Simulation summary

Q: What does r2SCAN meta-GGA give for Au3Cu5In8 (P-3m1, no. 164)?
A: The density of states within about 0.4 eV of the Fermi level is 0.390 states/eV per atom.